Sr8Sb5Te (I-4) by r2SCAN+rVV10 => mean Bader basin volume (Sr) 21.4 Å³, mean Bader basin volume (Sb) 53.8 Å³, mean Bader basin volume (Te) 51.2 Å³
tetragonal Ge1 Sc1 Te1 (P4/nmm, tetragonal) by DFT-r2SCAN => bulk modulus 66 GPa
tetragonal Ga3 Ge1 La2 Zn4 (P-4m2, tetragonal) by DFT-r2SCAN => colour CIELAB (L*) 81, colour CIELAB (a*) 0.00, colour CIELAB (b*) 1, colour CIELAB (C*) 2
monoclinic Br8 Na2 Sr3 (C2/m, monoclinic) by r2SCAN+rVV10 => energy above hull 72 meV/atom, cohesive energy 3.69 eV/atom, density 3.46 g/cm³
rhombohedral Cu1 Ni3 Si6 (R-3m, rhombohedral) by DFT-r2SCAN => bulk modulus 158 GPa
tetragonal Na2 O12 P4 Sr1 (P4/nbm, tetragonal) by r2SCAN shifted to the HSE06 gap => refractive index at 589 nm (across c) 1.58, refractive index at 589 nm (along c) 1.59
triclinic Li4 O5 Te1 (P-1, triclinic) by DFT-r2SCAN => hole mass (at 13° from [110]) 2.2 m_e, hole mass (at 5° from [101]) 4.2 m_e, hole mass (at 29° from [011]) 10 m_e
CsInUTe3 (P21/m) by DFT-HSE06 => theoretical band gap 0.00 eV
monoclinic Mg1 Rb1 Sn1 (C2/m, monoclinic) by DFT-r2SCAN => quadrupole coupling size (Mg) 8.60 MHz, highest NQR line (Mg) 2.49 MHz, field gradient Vzz (Sn) 25.2 ×10²¹ V/m², field gradient's asymmetry (Sn) 0.06
SrAl2SiO3N2 (P212121) by DFT-r2SCAN => elastic constant (C44) 68.2 GPa, elastic constant (C55) 62.2 GPa, elastic constant (C66) 82.2 GPa
trigonal Al1 Cr2 K1 O8 (P-3m1, trigonal) by DFT-r2SCAN => hole mass (in the ab plane) 1.5 m_e
monoclinic F6 Ga1 Rh1 (C2/m, monoclinic) by r2SCAN+rVV10 => hole mass (at 2° from [10−1]) 3.8 m_e, hole mass (at 2° from [101]) 8.0 m_e
orthorhombic Ag1 Cr1 S4 Sn1 (Imma, orthorhombic) by DFT-r2SCAN => mean spins with what they induce (Cr) 3 μB
tetragonal Au1 Cu1 Sn1 (I4/mmm, tetragonal) by DFT-r2SCAN => resistivity times mean free path along worst axis 17.4 ×10⁻¹⁶ Ω m²
RbGd2CuS4 (Cmcm) by DFT-r2SCAN => distance to the next valence band of its spin 0.00 eV
tetragonal Cd1 Cl5 In2 Rb1 (I4/mcm, tetragonal) by r2SCAN+rVV10 => electrons per atom (filled shells, Rb 4p) 6.0, band centre from the valence band top (filled shells, Rb 4p) -10.39 eV, electrons per atom (filled shells, Cd 4d) 10, band centre from the valence band top (filled shells, Cd 4d) -8.72 eV, electrons per atom (filled shells, In 5s) 1.8, band centre from the valence band top (filled shells, In 5s) -2.59 eV
orthorhombic Br5 Na2 Sn1 (Cmcm, orthorhombic) by r2SCAN+rVV10 => states at the Fermi level 0.23 per eV per atom
rhombohedral In2 La1 Pd4 Sn1 (R-3m, rhombohedral) by DFT-r2SCAN => states at Fermi level with spin-orbit coupling 0.49 per eV per atom
Y6CuAu5 (Cmmm) by DFT-r2SCAN => reflectance (450 nm) 31 %, reflectance (550 nm) 36 %, reflectance (633 nm) 50 %, reflectance (650 nm) 55 %
trigonal CH6Cl3HgN (P32, trigonal) by r2SCAN+rVV10 => mean Bader basin volume (N) 12.5 Å³, mean Bader basin volume (H) 4.8 Å³, mean Bader basin volume (Hg) 21.9 Å³, mean Bader basin volume (C) 10.1 Å³, mean Bader basin volume (Cl) 30.9 Å³
α-Tl2Te2O5 by r2SCAN+rVV10 => volume 17.9 Å³/atom
Co2CrTe6 (R3) by DFT-HSE06 => theoretical band gap 0.00 eV
tetragonal C1 Sb2 Sc2 Ti2 (I4/mmm, tetragonal) by DFT-r2SCAN (remark: metallic, and in good metals electrons carry most of the heat) => bulk over shear modulus 1.75, longitudinal sound speed 5.44 km/s, transverse sound speed 3.10 km/s, mean sound speed 3.45 km/s, Debye temperature 387 K, minimum lattice thermal conductivity 0.92 W/(m K)
orthorhombic Cr1 In1 S3 (Cmc21, orthorhombic) by r2SCAN+rVV10 => energy of formation -0.85 eV/atom